r2SCAN+rVV10 run on α-cristobalite SiO2(101) with 4.9 Q3 silanols (single Si-OH) per nm², reaction O-TaCl4* + AlHMe2 → O-TaHCl3* + AlMe2Cl (ligand swap with a co-reactant; following O-H* + TaCl5 → O-TaCl4* + HCl; the grafted Ta is bonded to one O and one OH of the surface), slab model with a 1.63 nm² lateral cell finished: product-state bond length of the newly formed Ta–H bond = 1.73 Å